Calculated properties

At the r²SCAN level, a (110)-oriented surface of HgCuAgSiTe4 (I-4, #82) shows a surface energy of 0.4 J/m².

At the r²SCAN level, the (11-1) surface of NiTeO4 (P2/c) shows a surface energy of 1.0 J/m².

At the r²SCAN level, the (001) surface of CeOs2Si2 (I4/mmm) shows a surface energy of 1.6 J/m².

At the r²SCAN level, a (203)-oriented surface of HgY3S (Pnma, #62) shows a surface energy of 1.1 J/m².

According to r²SCAN, the (21-31) surface of LaPdSn (P-62m) has a surface energy of 1.1 J/m².

At the r²SCAN level, the (221) surface of Cu3AsSe3S (Cm) shows a surface energy of 0.3 J/m².

According to r²SCAN, a (112)-oriented surface of Sr5Si2N6 (C2/c, #15) has a surface energy of 1.0 J/m².

According to r²SCAN, a (11-1)-oriented surface of Na2PO3 (C2/m, #12) has a surface energy of 0.4 J/m².

According to r²SCAN, a (20-21)-oriented surface of langasite-type calcium tantalum aluminum silicate has a surface energy of 1.4 J/m².

At the r²SCAN+rVV10 level, a (411)-oriented surface of potassium tetrathioantimonate (I-43m, #217) (remark: may be polar) shows a surface energy of 0.5 J/m².

At the r²SCAN+rVV10 level, a (101)-oriented surface of BiErCl6 (Amm2, #38) shows a surface energy of 0.3 J/m².

At the r²SCAN level, a (10-10)-oriented surface of Rh3Y7 (P6_3mc, #186) shows a surface energy of 1.1 J/m².

According to r²SCAN, a (201)-oriented surface of ZrBa3F10 (Cmcm, #63) has a surface energy of 0.5 J/m².

At the r²SCAN+rVV10 level, a (100)-oriented surface of Al2Ca3As4 (C2/c, #15) shows a surface energy of 0.8 J/m².

At the r²SCAN level, a (311)-oriented surface of BaCs6Cl8 (Fm-3m, #225) shows a surface energy of 0.2 J/m².

According to r²SCAN, the (110) surface of PtSe (P42/mmc) has a surface energy of 0.8 J/m².